{"formula": "TiWN2", "sg": "Pmm2", "xc": "PBEsol+DMFT", "largest screened d-shell local moment in the paramagnetic phase [μB]": 0.025, "instantaneous d-shell moment (maximum over sites) [μB]": 1.434, "quasiparticle mass enhancement": 1.065}